Computed values

Crystal; Case; Method; Remark; Result
bare Co(0001); "surface Co atom (bonded to 9 Co, and to Cl of the adsorbate; 0.1 Å above the adsorbate-free surface's top heavy atom; one of 6 alike) beside reacted BCl3 (split into BCl (on Co) and 2 × Cl (on Co)), coverage 1.19 per nm²"; PBEsol ΔSCF on r²SCAN+rVV10 geometries; "its lab check passed, but had no case like this; other products may be lower; about the mean of a spin-split line"; ΔBE(Co 2p3/2) vs. the substrate peak -0.20 eV
clean CoSi2(111) surface with Si–Co–Si trilayer termination; "surface Co atom (bonded to 7 Si, and to Zr of the adsorbate; 0.6 Å below the adsorbate-free surface's top heavy atom; one of 3 alike) beside intact adsorbed Zr(NEtMe)4, coverage 0.91 per nm²"; r²SCAN ΔSCF on r²SCAN+rVV10 geometries; its lab check passed, but had no case like this; "ΔBE(Co 2p3/2) vs. the substrate peak -0.16 eV; initial-state Co 2p3/2 chemical shift referenced to the substrate signal -0.07 eV; final-state component of the Co 2p3/2 CLS (referenced to the substrate line) -0.09 eV"